Computed values

amorphous SiO2 with 4.1 Si-CH3 per nm², surface O atom (bonded to 2 Si, and to Al of the adsorbate; 1.5 Å below the adsorbate-free surface's top heavy atom) beside intact adsorbed AlCl3, coverage 0.69 per nm² by PBEsol ΔSCF on r2SCAN+rVV10 geometries (remark: its lab check passed, but had no case like this; one small patch, and a learned potential made the glass) → core-level O 1s binding energy (from the vacuum level of the adsorbate-free surface, calibrated to one measured line) 538.40 eV, core-level O 1s binding-energy shift (relative to the substrate's own line) 1.09 eV